{"formula": "CdZnS2", "sg": "Pmc21", "xc": "r²SCAN+D3(BJ)-ATM", "theoretical band gap [eV]": 2.04}
{"formula": "TiV3C2", "sg": "P3m1", "xc": "DFT (PBEsol)", "mean atomic volume [Å^3/atom]": 11.0}
{"formula": "CoIrRuW", "sg": "Pmmm", "xc": "hybrid DFT (HSE06)", "mean atomic volume [Å^3/atom]": 13.2}
{"formula": "Zn3CdMgS5", "sg": "R3m", "xc": "TASK", "theoretical band gap [eV]": 3.39}
{"formula": "Sr3Ba3S2Se4", "sg": "Cm", "xc": "DFT (PBEsol)", "polycrystalline longitudinal sound velocity [km/s]": 4.129, "polycrystalline transverse sound velocity [km/s]": 2.380, "Debye temperature from elastic wave velocities [K]": 249.6}
{"formula": "BiCuOTe", "sg": "P4/nmm", "case": "+1.5% uniaxial strain along [100]", "xc": "PET-MAD-S 1.6 (machine-learned potential)", "mean atomic volume [Å^3/atom]": 19.7}
{"formula": "GaPt2Lu2", "sg": "C2/m", "xc": "DFT (PBEsol)", "mean atomic volume [Å^3/atom]": 19.3}
{"formula": "AgBa4LiC2O10", "sg": "I-42m", "xc": "MACE-MPA-0 (machine-learned potential)", "single-crystal elastic constant C44 [GPa]": 13.58, "VRH Poisson's ratio": 0.320, "polycrystalline longitudinal sound velocity [km/s]": 4.216, "polycrystalline transverse sound velocity [km/s]": 2.168, "Debye temperature from elastic wave velocities [K]": 292.1}
{"formula": "BiIn2LaTe4", "sg": "P2/m", "xc": "DFT (PBEsol)", "wavenumber of the lowest-lying optical phonon at the Brillouin zone centre (negative if imaginary) [1/cm]": 21.15}
{"formula": "Rb4Sn3GeSb2Bi2", "sg": "Cm", "xc": "HISS", "theoretical band gap [eV]": 0.44}
{"formula": "GaCoRuGe", "sg": "F-43m", "xc": "AM05", "mean atomic volume [Å^3/atom]": 12.6}
{"formula": "CuLiBa2", "sg": "P4/mmm", "xc": "DFT (PBEsol)", "wavenumber of the lowest-lying optical phonon at the Brillouin zone centre (negative if imaginary) [1/cm]": 42.40}
{"formula": "Au2KPSe4", "sg": "I222", "case": "at 3 GPa", "xc": "DFT (r2SCAN)", "remark": "without LO-TO splitting", "highest Γ-point phonon frequency [1/cm]": 426}
{"formula": "NbS", "sg": "P-6m2", "xc": "RPA@r²SCAN", "ΔEf [eV/atom]": -1.12}
{"formula": "CaPdRuSi2", "sg": "F222", "xc": "rev-vdW-DF2", "mean atomic volume [Å^3/atom]": 17.1}
{"formula": "MgRh2NiC", "sg": "P4/mmm", "case": "-0.8% biaxial strain in the (110) plane", "xc": "DFT (r2SCAN)", "density of electronic states g(E) within roughly 0.2 eV on either side of the Fermi level [states/eV per atom]": 0.241, "strain energy Es [meV per atom]": 1.756, "⟨σ∥⟩ (tension positive) [GPa]": -2.899}
{"formula": "zincblende HgTe", "case": "+2% uniaxial strain along [111]", "xc": "PBEsol+D3", "strain energy Es [meV per atom]": 2.126, "applied uniaxial stress (σ > 0 for tension) [GPa]": 1.063}
{"formula": "KCdSb", "sg": "P63/mmc", "xc": "WC", "remark": "doubtful: it includes the strain energy of another functional's geometry", "ΔEf [eV/atom]": -0.36}
{"formula": "NbHf3N4", "sg": "Pmm2", "xc": "DFT (r2SCAN)", "remark": "doubtful", "intrinsic resistivity at 300 K [micro-ohm cm]": 125.8}
{"formula": "WNb", "sg": "Fd-3m", "case": "-1% uniaxial strain along [001]", "xc": "PET-OMat-S (machine-learned potential)", "wavenumber of the lowest-lying optical phonon at the Brillouin zone centre (negative if imaginary) [1/cm]": 160.5}
{"formula": "In5PSb4", "sg": "Imm2", "xc": "DFT (PBEsol)", "remark": "without LO-TO splitting", "highest Γ-point phonon frequency [1/cm]": 296}
{"formula": "Ag2Ca2SeTeF2", "sg": "P4mm", "xc": "DFT (PBEsol)", "wavenumber of the lowest-lying optical phonon at the Brillouin zone centre (negative if imaginary) [1/cm]": 49.72}
{"formula": "Al3RhS6", "sg": "R-3", "xc": "DFT (r2SCAN)", "lattice parameter a [angstrom]": 6.007, "lattice parameter c [angstrom]": 16.82, "theoretical density [g/cc]": 3.565, "average nearest-neighbor distance ⟨dNN⟩ [angstrom]": 2.382, "min. S–1NN distance [angstrom]": 2.377, "maximum first-shell bond length around sulfur [angstrom]": 2.445}
{"formula": "Zn3Hg2S2Te3", "sg": "R3m", "case": "-1% biaxial strain in the (10-10) plane", "xc": "r²SCAN+rVV10", "strain energy Es [meV per atom]": 1.387, "⟨σ∥⟩ (tension positive) [GPa]": -0.844}